First-principles data

According to r²SCAN, Ga2ZnRuSc4 [R-3m] has an electron phonon coupling lambda of 0.26, a three lowest branches share of lambda of 28 %, a superconducting temperature of 0.00 K, a superconducting temperature anisotropic of 0.00 K, a Sommerfeld coefficient with phonon enhancement of 10 mJ/(K² mol of formula units) and a states of both spins at Fermi level of 0.43 per eV per atom. At the r²SCAN level, Pd3Bi2S2 [I213] shows an electron phonon coupling lambda of 0.38, a three lowest branches share of lambda of 20 %, a superconducting temperature of 0.00 K, a superconducting temperature anisotropic of 0.00 K, a Sommerfeld coefficient with phonon enhancement of 5.0 mJ/(K² mol of formula units) and a states of both spins at Fermi level of 0.22 per eV per atom. At the r²SCAN level, Ti3SiO [Cmcm] shows an electron phonon coupling lambda of 0.26, a three lowest branches share of lambda of 19 %, a superconducting temperature of 0.00 K, a superconducting temperature anisotropic of 0.00 K, a Sommerfeld coefficient with phonon enhancement of 5.3 mJ/(K² mol of formula units) and a states of both spins at Fermi level of 0.36 per eV per atom. At the PBEsol+SOC level, HfScN2 [P4/mmm] shows an electron phonon coupling lambda of 0.39, a three lowest branches share of lambda of 31 %, a superconducting temperature of 0.49 K, a superconducting temperature anisotropic of 0.79 K, a superconducting temperature by McMillan's formula of 0.60 K and a superconducting temperature by Allen and Dynes formula of 0.61 K. According to r²SCAN, Y4Mg3In [R-3m] has an electron phonon coupling lambda of 0.29, a three lowest branches share of lambda of 21 %, a superconducting temperature of 0.00 K, a superconducting temperature anisotropic of 0.00 K, a Sommerfeld coefficient with phonon enhancement of 22 mJ/(K² mol of formula units) and a states of both spins at Fermi level of 0.89 per eV per atom. According to r²SCAN, Al2Ru2YB [P4/mmm] has an electron phonon coupling lambda of 0.38, a three lowest branches share of lambda of 36 %, a superconducting temperature of 0.26 K, a superconducting temperature anisotropic of 0.48 K, a superconducting temperature by McMillan's formula of 0.30 K and a superconducting temperature by Allen and Dynes formula of 0.30 K. According to PBEsol+SOC, Ga2PtLi [Fm-3m] has an electron phonon coupling lambda of 0.45, a three lowest branches share of lambda of 55 %, a superconducting temperature of 0.44 K, a superconducting temperature anisotropic of 0.45 K, a superconducting temperature by McMillan's formula of 0.53 K and a superconducting temperature by Allen and Dynes formula of 0.54 K. According to PBEsol, NiCo5 [Amm2] has an electron phonon coupling lambda (carriers by spin, minority) of 0.54 and a transport electron phonon coupling (carriers by spin, minority) of 0.58. At the r²SCAN level, CuTiSi [Pnma] shows an electron phonon coupling lambda of 0.27, a three lowest branches share of lambda of 15 %, a superconducting temperature of 0.00 K, a superconducting temperature anisotropic of 0.00 K, a Sommerfeld coefficient with phonon enhancement of 5.1 mJ/(K² mol of formula units) and a states of both spins at Fermi level of 0.57 per eV per atom. According to r²SCAN, Cu3Ag [Pmma] has an electron phonon coupling lambda of 0.15, a three lowest branches share of lambda of 22 %, a superconducting temperature of 0.00 K, a superconducting temperature anisotropic of 0.00 K, a Sommerfeld coefficient with phonon enhancement of 3.0 mJ/(K² mol of formula units) and a states of both spins at Fermi level of 0.28 per eV per atom. According to PBEsol+SOC, MgPdPt4Sb [P4/mmm] has an electron phonon coupling lambda of 0.21, a three lowest branches share of lambda of 32 %, a superconducting temperature of 0.00 K, a superconducting temperature anisotropic of 0.00 K, a Sommerfeld coefficient with phonon enhancement of 7.7 mJ/(K² mol of formula units) and a states of both spins at Fermi level of 0.38 per eV per atom. According to PBEsol+SOC, Ta4NbW [P4/mmm] has an electron phonon coupling lambda of 0.68, a three lowest branches share of lambda of 27 %, a superconducting temperature of 3.8 K, a superconducting temperature anisotropic of 3.9 K, a superconducting temperature by McMillan's formula of 4.1 K and a superconducting temperature by Allen and Dynes formula of 4.2 K.